DFT results

[HSE06] amorphous InGaZnO4, Se on In's site, mean over sites (remark: this method failed its lab check; a learned potential made the glass; only 3 of 6 sites gave a value): effective on-site correlation energy U at charge +2 = -1.09 eV